Calculated properties

1. Ag$_3$In$_2$Sn$_2$ [I4mm], +2% biaxial (001) strain at constant perpendicular cell length: PET-OMat-S (machine-learned potential) strain energy per atom 5.951 meV atom⁻¹, mean in-plane stress (negative in compression) 1.972 GPa
2. LuScTa$_2$O$_8$ [P2], +1.5% biaxial (100) strain at constant perpendicular cell length: MACE-MPA-0 (machine-learned potential) strain energy per atom 5.920 meV atom⁻¹, mean in-plane stress (negative in compression) 5.047 GPa
3. Hg2Zn3S2Te3 [R3m], +1.5% uniaxial strain along [1-100]: N12 strain energy per atom 0.577 meV atom⁻¹, axial stress under uniaxial loading (tensile positive) 0.616 GPa
4. Ga$_2$Al$_2$BAs$_5$ [R3m], uniaxially strained by -2.4% along [0001]: GFN1-xTB (tight binding) strain energy per atom 4.625 meV atom⁻¹, axial stress under uniaxial loading (tensile positive) -2.933 GPa